Calculated properties

Crystal & Symmetry & Method & Result \\
\hline
Ta2ReTc & Fm-3m & PBEsol & ρ_calc 16.96 g/cm^3; N(EF) 0.26 per eV per atom \\
CsBiIn2O6 & P63/m & r2SCAN & enthalpy of formation -1.5 eV/atom \\